crystal & system & theory & remark & ΔE_rxn (species adsorbed separately) [eV] \\
\hline
reaction HCOOH* → HCO* + OH* on Ru(10-15) precovered with 1.2 dmpd per nm² & 1.69 nm² cell, dmpd: 2,4-dimethylpentadienyl & optB88-vdW//rev-vdW-DF2 & not checked against measurements & -0.92 \\